Calculated properties

| Crystal | Symmetry | System | Functional | Remark | Result |
|---|---|---|---|---|---|
| bare (100)-oriented silicon surface with asymmetric dimers in a primitive (2×2) pattern | - | S atom (bonded to O and 2 Cl) of intact adsorbed SOCl2, adsorption density 0.85 nm⁻² | r2SCAN on r2SCAN+rVV10 geometries | at best metastable, as a reacted form is lower; a bond of the surface opens | atoms-in-molecules (AIM) charge on S in the ground state 0.80 e |
| added hydrogen atom in amorphous Pd78Cu6Si16 | - | no ZPVE, mean of per-cell values | PBEsol on rescaled r2SCAN geometries | the same calculation in r2SCAN missed its lab check on diffusion barriers; for H in metallic glasses such barriers are mostly above the measured ones; a learned potential made the glass | overall activation barrier per atom for permeation from H2 in the gas phase -0.04 eV |
| GaN | - | Ga-site Mn (Mn(Ga)), q = -1, S = 5/2, n_def = 1×10²⁰ cm⁻³, without phonon–carrier scattering, orientational average | r2SCAN + T-matrix and Boltzmann transport | this method missed its lab check on dopants that give free carriers; the defect's scattering is probably a little low; leaves out scattering by the defect's spin or reorientation | κ_L reduction at room temperature 29 %; increase in inverse thermal conductivity at room temperature 1.7 m K/kW |
| baddeleyite-type HfO2 | - | Hf-site Mg next to an O vacancy (Mg(Hf)–V(O)), charge -1, spin 1/2, on the O site with 3 Hf at a mean 2.08 Å, about C1 symmetry, nucleus: Hf with 6 O at 2.03 to 2.23 Å, with the most spin | HSE06 hybrid DFT | hardly checked against measurements for such a metal; the orbital term is left out, and may be large; the isotropic part lacks core polarization | hafnium-177 hyperfine interaction tensor eigenvalue closest to zero 206 MHz; ¹⁷⁷Hf A-tensor eigenvalue of intermediate magnitude 214 MHz; ¹⁷⁷Hf HFC principal value A_ii (greatest in magnitude) 254 MHz |
| reaction Mo(Cp)* + O* → Mo(cyclo[CCHCHCHCH])* + OH* on Mo(321) | - | - | r2SCAN+rVV10//rev-vdW-DF2 | this method puts whole depositions too far uphill | reaction energy E_rxn, non-interacting separate adsorbates 0.27 eV |
| HfO2/SiO2 on Si(001) | - | Si atom (bonded to 4 O at 1.60 to 1.65 Å; 2.5 Å into the amorphous SiO2 from the Si/SiO2 interface at the channel's lower face) in a stack | PBEsol ΔSCF on HSE06 geometries | atoms' shifts narrowly missed their lab check; one small model of the interface; the frozen core made Si's shifts 12% too large in test molecules; includes this model's interface dipole | core-level shift (CLS) of Si 2p from its mean binding energy at interior sites of the silicon layer 2.90 eV; Si 2p binding-energy shift in the initial-state approximation, referenced to the mean line inside the silicon 1.03 eV; final-state (relaxation) component of the Si 2p chemical shift referenced to the mean peak position inside the silicon 1.87 eV |
| chromium atom replacing zirconium in a free-standing 1T-ZrS2 monolayer | - | - | r2SCAN+rVV10+SOC | depends on the cell's size; one charge is never the lowest in HSE06 (negative U); such values missed their lab check | ε(+1/0) − E_v -0.10 eV; donor ionization energy (+1/0) 1.59 eV; vacuum-referenced (+1/0) charge transition level -6.86 eV |
| alpha-quartz SiO2 | P3221 | As on O's site | DD-RSH-CAM | this method missed its lab check on levels | 300 K emission peak width (FWHM) for capture of a VBM hole by the -1 charge state 0.74 eV |
| the gas-phase protolysis Si(CH3)3(N(CH3)2) + HI → SiI(CH3)3 + HN(CH3)2 | - | - | PW6B95-D3(BJ)//ωB97X-D3(BJ) | - | ΔH_rxn at 298 K -43.5 kJ/mol |
| the aqueous cleavage of the Si-O bond of SiH-O at a corner of the cage Si4O6, whose other corners bear H (a cluster model of hydrogen silsesquioxane) by H3PO4 | - | 3 further explicit waters, etchant at 1 mol/L, associative path | ωB97M-V/SMD//B3LYP-D4 | this method missed its lab check; the change with temperature is unreliable | Δ‡G at 80 °C (greatest increase from the reactants or any preceding local minimum) 56.0 kJ/mol; log10 of the reaction rate per bond in 1/s from the Eyring equation at 80 °C with 1 M etchant 4.6; Δ‡G at 160 °C (greatest increase from the reactants or any preceding local minimum) 72.8 kJ/mol; log10 of the reaction rate per bond in 1/s from the Eyring equation at 160 °C with 1 M etchant 4.2 |
| decomposition SiHCl2* → SiCl2* + H* over Si-terminated PtSi(011), indexed with b < a < c | - | - | r2SCAN+rVV10//rev-vdW-DF2 | the same calculation in rev-vdW-DF2 missed its lab check | activation energy (E_a) relative to the adsorbed reactant state 0.63 eV |
| reaction 5 Al(C2H5)3(g) + 2 Ni(CH2CHCH2)2(g) → Ni2Al3(s) + 2 Al(CH2CHCH2)(C2H5)2(g) + 11 C2H4(g) + 3 C2H2(g) + 15/2 H2(g) | - | - | CCSD(T) with measured sublimation enthalpies and rev-vdW-DF2's formation energy of the solid | - | reaction enthalpy ΔH at T = 298 K 10.08 eV |